DFT results

1. Zn3HgTe4 (Amm2), Ima2 order: MACE-MPA-0 (machine-learned potential) energy relative to the P-43m ordering 1.553 meV atom⁻¹